When a neutral Mg-on-Sc antisite defect in ScY₂Mg (space group P4mm, No. 99) (relative to the pure elements, supercell of 32 atoms) is calculated with r²SCAN+SOC (remark: doubtful: it includes the strain energy of another functional's geometry), the E_f is -0.1 eV.

We ran r²SCAN+rVV10 on MoTaN (space group P4/nmm, No. 129) and found that its DOS within ~0.4 eV of E_F is 0.257 states/eV per atom.

We ran HSE on the (110) surface plane of ZrMnSrN₃ (space group P2₁/m, No. 11) (9.0 Å thick film) (remark: doubtful) and found that its electron affinity χ is 2.4 eV.

We ran r²SCAN on Cd₆S₅Se (space group C222, No. 21) and found that its computed bandgap is 1.4 eV.

When a neutral Ta-on-Na antisite defect in TaSr₃NaO₆ (space group R3̄c, No. 167) (simulation box of 44 atoms) is calculated with r²SCAN, the average outward displacement of the defect's nearest neighbors is -0.111 Å and the maximum host-atom displacement is 0.116 Å.

We ran GGA-PBEsol on a Gd dopant on an Y site in YBaF₅ (space group P4/mmm, No. 123) (sublattice concentration 1/4) and found that its total spin moment per cell is 7 μB and its largest single-site spin moment (m_max) is 6.793 μB.

We ran GGA-PBEsol on a neutral Ru vacancy (next to 6 Co, 1 Nb, 2 Ru and 3 Ta) in Co₅Ru₄NbTa₂ (space group Pm, No. 6) (simulation box of 24 atoms) and found that its DOS within ~0.4 eV of E_F is 1.137 states/eV per atom.

When the (100) surface plane of Ta₂HfGe₂ (space group P4/mbm, No. 127) (6.9 Å thick film) is calculated with r²SCAN, the surface energy is 2.4 J m-2.